Computed values

AM05 run on tetragonal LuFeGa5 in P4/mmm finished: density of states within about 0.2 eV of the Fermi level = 0.423 states/eV per atom
PBEsol run on orthorhombic FeZn5 in Cmmm finished: density = 8.117 g/cm³, mean distance to the nearest neighbour = 2.615 Å, lattice constant a = 3.728 Å, lattice constant b = 11.25 Å, lattice constant c = 3.732 Å, mean distance from the Zn site to its 12 nearest neighbours = 2.646 Å